| Crystal | Symmetry | Functional | Absorptive part of the interband relative permittivity at 3 eV | Absorptive part of the interband relative permittivity at 5 eV |
|---|---|---|---|---|
| Lu2 Os1 Pd1 | #123 | r²SCAN | 10 | 12 |